## NiRhAsBi (space group P3m1)
PET-OMat-S (machine-learned potential) results
elastic stiffness constant C44: 27.77 GPa
Poisson's ratio νH in the Hill approximation: 0.409
longitudinal sound speed in the polycrystalline material: 3.757 km s⁻¹
polycrystalline transverse sound velocity: 1.471 km s⁻¹
elastic-constant Debye temperature TD: 188.9 K

## Al4NPAs2 (space group R3m)
PET-OMat-S (machine-learned potential) results
elastic stiffness constant C44: 34.44 GPa